{"compound": "loss of one H atom from adsorbed SiHOH to the Mo(321) surface, leaving SiOH* and H*", "method": "harmonic transition-state theory on rev-vdW-DF2", "remark": "this method missed its lab check on barriers", "log10 of the forward rate constant in s⁻¹ (200 °C)": 13.0, "log10 of the forward rate constant in s⁻¹ (300 °C)": 13.1, "log10 of the forward rate constant in s⁻¹ (400 °C)": 13.1, "log10 of the backward rate constant in s⁻¹ (300 °C, per site at unit coverages)": 9.1}
{"compound": "loss of one H atom from adsorbed CH₃C(CH)O to the Ru(101̄5) surface, leaving CH₃C(C)O* and H*", "method": "harmonic transition-state theory on optB88-vdW//rev-vdW-DF2", "remark": "the same calculation in rev-vdW-DF2 missed its lab check on barriers", "log10 of the forward rate constant in s⁻¹ (200 °C)": 12.8, "log10 of the forward rate constant in s⁻¹ (300 °C)": 12.8, "log10 of the forward rate constant in s⁻¹ (400 °C)": 12.9, "log10 of the backward rate constant in s⁻¹ (300 °C, per site at unit coverages)": 5.2}
{"compound": "cyclo[CH₂CH₂CH₂CH₂CH₂CH₂CHCH]* → cyclo[CH₂CH₂CH₂CHCH₂CH₂CHCH]* + H* on Rh(211)", "method": "harmonic transition-state theory on RPBE//rev-vdW-DF2", "log10 of the forward rate constant in s⁻¹ (200 °C)": 2.3, "log10 of the forward rate constant in s⁻¹ (300 °C)": 4.0, "log10 of the forward rate constant in s⁻¹ (400 °C)": 5.2, "log10 of the backward rate constant in s⁻¹ (300 °C, per site at unit coverages)": 9.5, "log10 of the reaction probability per collision from the gas (300 °C)": -7.1}